DFT results

| Compound | System | Method | Remark | Normal component of the zero-field polarisation for the structure at the film's mid-thickness [μC/cm²] | Electric displacement field (D) at the film midplane [μC/cm²] |
|---|---|---|---|---|---|
| a shorted capacitor of tetragonal (P4mm) PbTiO3 (001) on SrO-ended SrRuO3(001) and under Ir(001) | 17 cation planes thick, ending in TiO2, cubic perovskite SrRuO3 and fcc Ir strained to fit the film, abrupt single-domain model, polarized away from the top interface, reached by spontaneous reversal from the opposite polarity | r²SCAN+rVV10 | not checked against measurements; carriers spilled into the film in r2SCAN+rVV10, so barriers and fields reflect a pinned band edge, not the interface | 76.2 | 74.7 |